A neutral Ba vacancy in BaPt2P (I41/amd) (32-atom cell) was studied in PBEsol, where its electronic DOS in a window of about ±0.4 eV centered on the Fermi energy equals 0.441 states/eV per atom.